According to the RPA on formation and cohesion (on r2SCAN's orbitals), AlB2-type ZrB₂ has an atomisation energy per atom within the random phase approximation (RPA) of 6.77 eV per atom. When it is measured, the cohesive energy is 484.15 kcal/mol, or 6.9983 eV per atom (derived from the formation enthalpy).

At the the RPA on formation and cohesion (on r2SCAN's orbitals) level, hexagonal Sn₃Sc₅ (P6₃/mcm) shows an atomisation energy per atom within the random phase approximation (RPA) of 4.46 eV per atom.

At the the RPA on formation and cohesion (on r2SCAN's orbitals) level, monoclinic TiZr₂N₂ (C2/m) shows an atomisation energy per atom within the random phase approximation (RPA) of 6.73 eV per atom.

According to the RPA on formation and cohesion (on r2SCAN's orbitals), tetragonal Be₃Co₄Ti (P4/mmm) has an atomisation energy per atom within the random phase approximation (RPA) of 4.18 eV per atom.

At the the RPA on formation and cohesion (on r2SCAN's orbitals) level, YZnSn2 (P4/nmm) shows an atomisation energy per atom within the random phase approximation (RPA) of 3.54 eV per atom.